First-principles data

B2 CaCd (Pm$\bar{3}$m, cubic) by DFT (PBEsol) → Drude plasma energy (mean over directions) 6.151 eV, resistivity times mean free path, ρλ (mean over directions) 10.62 10⁻¹⁶ Ω m², Poisson's ratio (Hill average) 0.252, longitudinal speed of sound in a polycrystal 3.686 km/s, transverse speed of sound in a polycrystal 2.123 km/s, elastic Debye temperature 234.5 K
cubic BAs (F-43m), -0.8% biaxial strain in the (111) plane by DFT (PBEsol) → electron effective mass 0.29 electron masses
rock-salt PbTe (Fm-3m), +2.25% biaxial strain in the (001) plane, other dimensions held by PBE0 → calculated smallest direct gap 1.682 eV; vs experimental value: unstrained PbTe (rocksalt, Fm-3m): smallest direct gap = 0.32 eV (300 K)
AlNiBN (P4/nmm, tetragonal) by MACE-MPA-0 (machine-learned potential) (remark: without LO-TO splitting) → highest zone-center phonon 1259 cm⁻¹
WSi (Pm$\bar{3}$m, cubic) by WC → density of states within about 0.2 eV of the Fermi level 1.086 states/eV per atom, mean Fermi velocity 4.667 10⁵ m/s
Cu$_{2}$RhAg (P3m1, trigonal) by DFT (PBEsol) → density of states within about 0.2 eV of the Fermi level 0.757 states/eV per atom, mean Fermi velocity 3.844 10⁵ m/s, shear modulus (Hill average) 59.63 GPa, Young's modulus (Hill average) 160.8 GPa, elastic constant C11 282.9 GPa, elastic constant C12 151.7 GPa
MgAgAs-type ScAuSn by PET-OMAD-S (machine-learned potential) → longitudinal speed of sound in a polycrystal 4.101 km/s, transverse speed of sound in a polycrystal 2.195 km/s, elastic Debye temperature 260.5 K
CdZnSe$_{2}$ (P$\bar{4}$m2, tetragonal), -2% uniaxial strain along [001] by DFT (PBEsol) → bulk modulus 60 GPa